Simulation summary

m-hafnium oxide, pair made of Si on the Hf site and Nb on the Hf site, charge 0, C1 symmetry
functional: PBEsol at r2SCAN's lattice
mean distance from Si to 3 O neighbours (for the defect's Si): 1.681 Å

HfSiO4 (I41/amd), Si on Hf's site next to Y on Hf's site, charge -2, C1 symmetry
functional: r2SCAN
mean distance from Si to 3 O neighbours (for the defect's Si): 1.730 Å
net spin moment: 1 μB